{"compound": "tetragonal Pd1 Pt2 Zn4", "space_group": "I4/mmm, no. 139", "system": "Cd substituting for Zn (Cd_Zn), substituted fraction x = 1/16", "method": "DFT-PBEsol", "substitution energy [eV]": 0.5}
{"compound": "Ba2YB2O6Cl", "space_group": "P21/m", "system": "neutral B vacancy (site 1 of 2), 48-atom cell, from the pure elements", "method": "DFT-HSE06", "remark": "doubtful: it includes the strain energy of another functional's geometry", "formation energy [eV]": 9.6}
{"compound": "wurtzite-stannite MgCu2SiSe4", "system": "W substituting for Si (W_Si), doped with 12.5% tungsten", "method": "DD-r²SCANH", "computed widest gap near the Fermi level [eV]": 1.944, "computed gap between filled and empty levels [eV]": 1.944, "net spin moment of the cell [μB]": 2, "largest spin moment on one atom [μB]": 1.306}
{"compound": "monoclinic Pb1 S1 Se1 Sn1", "space_group": "Cm, no. 8", "system": "Al substituting for Sn (Al_Sn) (5-fold site), substituted fraction x = 1/6", "method": "DFT-r2SCAN", "lattice constant a [Å]": 14.77, "lattice constant b [Å]": 4.124, "lattice constant c [Å]": 8.507, "mean distance from the doped site to its 5 nearest neighbours [Å]": 2.511, "change in volume per atom [%]": -3.131}
{"compound": "tetragonal Cu1 O1 S1 Sc1", "space_group": "P4/nmm, no. 129", "method": "DFT-PBEsol", "volume [Å³ per atom]": 13}
{"compound": "tetragonal Eu1 Sn2 Zn2", "space_group": "P4/nmm, no. 129", "system": "(100) surface plane, thickness t = 9.1 Å", "method": "MACE-MPA-0 (machine-learned potential)", "surface energy [J/m²]": 0.6}
{"compound": "Cu1 Sr1", "system": "(11-20)-oriented film, t ≈ 8 Å, outermost Cu atoms replaced with Ag", "method": "DFT-PBEsol", "density of states within about 0.2 eV of the Fermi level [states/eV per atom]": 0.594}
{"compound": "orthorhombic Co1 Cr1", "space_group": "Pmma, no. 51", "system": "(001) surface plane, thickness t = 12.9 Å", "method": "MEAM (force field)", "surface energy [J/m²]": 1.8}
{"compound": "triclinic ordered Sn0.5Ge0.125Si0.375", "space_group": "P1, no. 1", "system": "neutral Sn vacancy (V_Sn) (next to 2 Si and 2 Sn), 32-atom cell, chemical potentials of the pure elements", "method": "SCAN", "remark": "doubtful: it includes the strain energy of another functional's geometry", "formation energy [eV]": 1.5}
{"compound": "In2Ga5PAs6", "space_group": "Cm", "system": "Ge substituting for As (site 1 of 6), 1 in 18", "method": "DFT-r2SCAN", "lattice constant a [Å]": 7.033, "lattice constant b [Å]": 4.060, "lattice constant c [Å]": 23.59, "mean distance from the doped site to its 4 nearest neighbours [Å]": 2.433, "change in volume per atom [%]": -0.074}
{"compound": "monoclinic Gd1 P5", "space_group": "P21/m, no. 11", "system": "(001) surface plane, thickness t = 10.4 Å", "method": "DFT-PBEsol", "mean distance to the nearest neighbour [Å]": 2.292}
{"compound": "ZrRuAl", "space_group": "Cmcm", "system": "neutral Ru vacancy, 36-atom cell", "method": "r²SCAN+D3(BJ)-ATM", "density of states within about 0.4 eV of the Fermi level [states/eV per atom]": 0.577}
{"compound": "orthorhombic Ag2 Se2 Sn1 Te1", "space_group": "Cmc21, no. 36", "system": "(010) surface plane, thickness t = 3.8 Å", "method": "DFT (LDA)", "remark": "doubtful: it includes the strain energy of another functional's geometry", "surface energy [J/m²]": 0.3}
{"compound": "monoclinic Cd3 Hg4 S6 Te4 Zn3", "space_group": "Cm, no. 8", "method": "MS0", "remark": "doubtful: it includes the strain energy of another functional's geometry", "formation energy [eV per atom]": -0.4}
{"compound": "rhombohedral Hg1 Pb2 Sr4", "space_group": "R-3m, no. 166", "method": "DFT-PBEsol", "elastic constant C44 [GPa]": 18.81, "Poisson's ratio (Hill average)": 0.225, "longitudinal speed of sound in a polycrystal [km/s]": 2.912, "transverse speed of sound in a polycrystal [km/s]": 1.736, "elastic Debye temperature [K]": 172.6}
{"compound": "rhombohedral Au3 Pd3 Sc1", "space_group": "R-3, no. 148", "system": "(0001) surface plane, thickness t = 9.3 Å", "method": "v2-sregTM", "work function [eV]": 4.8}
{"compound": "rock-salt AgBr", "space_group": "Fm-3m", "system": "O substituting for Br, 1 in 16", "method": "DFT-HSE06", "remark": "doubtful: the run may have ended in a false, metastable or unconverged electronic or spin state", "computed widest gap near the Fermi level [eV]": 1.450, "computed gap between filled and empty levels [eV]": 0.000, "experiment": "undoped AgBr (rock-salt, Fm-3m): band gap 2.7 eV"}
{"compound": "orthorhombic C1 O3 Sr1", "space_group": "Ama2, no. 40", "system": "(110) surface plane, thickness t = 8.0 Å", "method": "DFT-PBEsol", "electron affinity [eV]": 1.5}
{"compound": "trigonal Sc1 Se2 Y1", "space_group": "P-3m1, no. 164", "method": "MS-PBEl", "formation energy [eV per atom]": -1.7}
{"compound": "orthorhombic Al1 As1 In4 P4", "space_group": "Imm2, no. 44", "method": "DFT-HSE06", "computed widest gap near the Fermi level [eV]": 1.514, "computed gap between filled and empty levels [eV]": 1.514}
{"compound": "orthorhombic Al1 Lu1 O3", "space_group": "Imma, no. 74", "system": "neutral O vacancy (V_O) (3-fold site), 40-atom cell, chemical potentials of the pure elements", "method": "WC", "remark": "doubtful: it includes the strain energy of another functional's geometry", "formation energy [eV]": 6.9}
{"compound": "orthorhombic Mg1 O4 Si1 Zn1", "space_group": "Imma, no. 74", "method": "DFT-PBEsol", "formation energy [eV per atom]": -2.4}
{"compound": "tetragonal ordered Ga0.75Al0.25P", "space_group": "I-42m, no. 121", "system": "Ge substituting for Ga (Ge_Ga) (site 2 of 2), substituted fraction x = 1/15", "method": "DFT-r2SCAN", "substitution energy [eV]": 2.0}
{"compound": "Cu1 Nb2 Se6", "system": "S substituting for Se (S_Se) (site 2 of 3) in a sheet, substituted fraction x = 1/18", "method": "DFT-HSE06", "substitution energy [eV]": -0.2}